1. Sb2Te2S (R-3m), temperature: 600, bands: hse06, doping: 19: Boltzmann transport in two models of scattering (r2SCAN's bands fitted to HSE06's, with spin-orbit coupling) two-signed Seebeck coefficient at 600 K -4 uV/K